When NaBH$_4$S$_4$ (No. 9) is calculated with r²SCAN, the net magnetic moment μ is 0.00 μB per atom.
When Eu(OH)Cl·2H$_2$O (No. 4) is calculated with r2SCAN+rVV10 (remark: the magnetic order is undecided), the net magnetic moment μ is 0.70 μB per atom.
When Li2AgNbO4 (I-42m) is calculated with r²SCAN, the net magnetic moment μ is 0.00 μB per atom.
When Ca2CuZn2P3 (P3m1) is calculated with r2SCAN+rVV10, the net magnetic moment μ is 0.00 μB per atom.
We ran r2SCAN+rVV10 on OsBiSe (No. 14) and found that its net magnetic moment μ is 0.00 μB per atom.
When TcNiF$_6$ (No. 14) is calculated with r2SCAN+U, the net magnetic moment μ is 0.12 μB per atom.
When Pd$_6$TmSb (No. 225) is calculated with r²SCAN (remark: 4f moments left out), the net magnetic moment μ is 0.00 μB per atom.
We ran HSEsol on AgY$_3$Se$_5$ (No. 8) and found that its net magnetic moment μ is 0.00 μB per atom.
When SrWO4 (I-42m) is calculated with PBE, the net magnetic moment μ is 0.00 μB per atom.
When CuBr$_2$ (No. 12) is calculated with r2SCAN+rVV10, the net magnetic moment μ is 0.00 μB per atom.
We ran r²SCAN on Si (No. 59) and found that its net magnetic moment μ is 0.00 μB per atom.
We ran HSE06 on Rb3OCl (I4/mcm) and found that its net magnetic moment μ is 0.00 μB per atom.
When La2Be2O4Te (C222) is calculated with PBE, the net magnetic moment μ is 0.00 μB per atom.
When AuRbS (No. 51) is calculated with r²SCAN, the net magnetic moment μ is 0.00 μB per atom.
We ran r2SCAN+rVV10 on BeRb$_2$F$_4$ (No. 62) and found that its net magnetic moment μ is 0.00 μB per atom.
When ordered Ba$_{0.5}$Sr$_{0.5}$HfO$_3$ (No. 51) is calculated with r2SCAN+rVV10, the net magnetic moment μ is 0.00 μB per atom.
When Ru$_7$Lu$_4$Ge$_6$ (No. 229) is calculated with r²SCAN, the net magnetic moment μ is 0.00 μB per atom.
When NiMnF4 (P21212) is calculated with r2SCAN+U, the net magnetic moment μ is 0.00 μB per atom.
When RhPS (No. 29) is calculated with r2SCAN+rVV10, the net magnetic moment μ is 0.00 μB per atom.
We ran r²SCAN on CdGeO3 (C2/c) and found that its net magnetic moment μ is 0.00 μB per atom.
We ran r2SCAN+U on VClF (I41md) and found that its net magnetic moment μ is 0.00 μB per atom.
When LuAcCl6 (P312) is calculated with r2SCAN+rVV10, the net magnetic moment μ is 0.00 μB per atom.
We ran PBE0 on BaSiF6 (R-3m) and found that its net magnetic moment μ is 0.00 μB per atom.
When PtCs$_2$Te$_2$ (No. 71) is calculated with PBE, the net magnetic moment μ is 0.00 μB per atom.
When CsFeS$_2$O$_8$ (No. 147) is calculated with r2SCAN+U, the net magnetic moment μ is 0.00 μB per atom.
We ran r²SCAN on NiWB$_2$ (No. 62) and found that its net magnetic moment μ is 0.00 μB per atom.
We ran r2SCAN+rVV10 on Hf2NbO6Br (Ama2) and found that its net magnetic moment μ is 0.00 μB per atom.
We ran r²SCAN on Mg3TiH8 (Pm-3m) and found that its net magnetic moment μ is 0.00 μB per atom.
When Cr$_3$CN (No. 63) is calculated with r²SCAN (remark: the magnetic order is undecided), the net magnetic moment μ is 0.58 μB per atom.
When RbPN2 (R-3m) is calculated with PBE, the net magnetic moment μ is 0.00 μB per atom.
We ran PBE on AlPtLu (No. 189) and found that its net magnetic moment μ is 0.00 μB per atom.
When Cu$_2$CaO$_4$ (No. 88) is calculated with PBE, the net magnetic moment μ is 0.00 μB per atom.